First-principles data

| crystal | symmetry | theory | theoretical difference between the lowest direct gap and the fundamental band gap in mBJ [eV] |
|---|---|---|---|
| orthorhombic Zn2RaO3 | Immm, orthorhombic | mBJ | 0.48 |
| 4H-ZnS | - | mBJ | 0.00 |